We ran r2SCAN+rVV10 on cesium graphite (space group P6/mmm) and found that its volume is 14.1 Å³ per atom.

We ran r2SCAN+rVV10 on GdNb2O6 (space group P-1) and found that its energy of formation is -3.15 eV per atom.

When Zr5In12Sn3 (space group I4/m) is calculated with r2SCAN meta-GGA, the shear modulus is 52 GPa and the Young's modulus is 129 GPa.

When SrTi3SiN2 (space group P4/nmm) is calculated with r2SCAN meta-GGA, the volume is 15.7 Å³ per atom.

We ran HSE06 hybrid DFT on lithium orthotitanate (space group Cmcm) and found that its net moment is 0.00 μB per atom.

We ran r2SCAN+rVV10 on Na3SbO (space group Cm) and found that its net moment is 0.00 μB per atom.

We ran r2SCAN meta-GGA on GdGa18B5N24 (space group P1) and found that its energy of formation is -0.67 eV per atom.

We ran r2SCAN+rVV10 on the (100) face of Cu2SiS3 (space group Cmc21) and found that its semilocal electron affinity is 3.56 eV and its semilocal ionisation energy is 5.08 eV.

We ran HSE06 with spin-orbit coupling on AgScTe2 (space group P-3m1) and found that its excess of the least direct gap over the band gap by HSE06 with spin-orbit coupling is 0.82 eV and its narrowing of HSE06's band gap by spin-orbit coupling is 0.30 eV.

When NaMgSiTeSe2 (space group C2/m) is calculated with HSE06 hybrid DFT, the theoretical band gap is 3.07 eV.

When the (131) surface of Ca5In2Pb13 (space group P4/m) is calculated with r2SCAN meta-GGA, the work function is 3.62 eV.

We ran derived from HSE06, and from the study of self-trapping (r2SCAN, with the carrier's self-interaction removed), with any spin-orbit correction on K2TiGeO5 (space group P4/nmm) and found that its theoretical band gap, with any spin-orbit shift, less the depth of the self-trapped electron's level is 2.88 eV.

When In2(CN2)3 (space group P63/mcm) is calculated with r2SCAN meta-GGA, the energy of formation is 0.02 eV per atom.

When SrCa2N2 (space group Pbcn) is calculated with r2SCAN+U, the net moment is 0.00 μB per atom.

When Sr2HfO4 (space group P42/ncm) is calculated with PBE0, the net moment is 0.00 μB per atom.

We ran r2SCAN meta-GGA on Ta7Ni18Pd3 (space group Pmmn) and found that its bulk modulus is 240 GPa.

We ran r2SCAN+rVV10 on KCaAgSnO4 (space group P21/c) and found that its volume is 14.8 Å³ per atom.

We ran r2SCAN+rVV10 on indium(I) chloride (space group Cmcm) and found that its bulk modulus is 21 GPa.

When the (10-12) face of AlTi2TaN4 (space group P63/mmc) is calculated with GGA-PBEsol, the work function is 3.68 eV.

When IrPt2Cu2 (space group P21/m) is calculated with GGA-PBEsol, the theoretical band gap is 0.00 eV.

When CaY12Zr2MoO24 (space group P-1) is calculated with r2SCAN meta-GGA, the volume is 14.7 Å³ per atom.

We ran r2SCAN meta-GGA on the (100) face of CsLuO2 (space group I-42d) and found that its surface energy is 0.99 J/m².

When CoIr3Be4 (space group Im-3m) is calculated with r2SCAN meta-GGA, the energy of formation is -0.49 eV per atom.

When RhAgHgSn (space group F-43m) is calculated with r2SCAN+rVV10, the density is 12.27 g/cm³, the energy above competing phases is 254 meV/atom, the cohesive energy is 3.30 eV/atom and the states at Fermi level is 0.42 per eV per atom.

When an interstitial helium atom in platinum silicide (space group I4/mcm) is calculated with r2SCAN meta-GGA, the binding energy of one added He atom is -0.16 eV, the volume that one added He atom takes up is 0.9 Å³ and the change of the cell's net moment with one He atom added is 0.00 μB.

We ran r2SCAN+rVV10 on the (0001) face of OsIr2 (space group P-3m1) and found that its surface energy is 2.77 J/m².

We ran r2SCAN meta-GGA on TiV2O4 (space group Fd-3m) and found that its net moment is 0.00 μB per atom.

We ran HSE06 hybrid DFT on Li2MgTi3O8 (space group P213) and found that its theoretical band gap is 5.07 eV.

When SrDy3Si4 (space group Pmmn) is calculated with r2SCAN+rVV10, the bulk modulus is 73 GPa.

We ran r2SCAN+rVV10 on Na3NbSe4 (space group P-421c) and found that its density-of-states mass of the electrons is 1.31 mₑ, its density-of-states mass of the holes is 1.80 mₑ, its electrons' least distance to the next band, among the states near their edge is 0.04 eV, its electron mass in the lightest direction is 0.99 mₑ, its electron mass in the heaviest direction is 2.09 mₑ and its distance from the electrons' edge to the other spin's is 0.00 eV.

When Ga2HfSe4 (space group P3m1) is calculated with the study of doping limits (r2SCAN+rVV10, against HSE06's band edges), the n-type doping limit below the conduction-band bottom is -1.28 eV.

We ran r2SCAN meta-GGA on BaSiBO4F (space group Cc) and found that its shear modulus is 49 GPa and its Young's modulus is 124 GPa.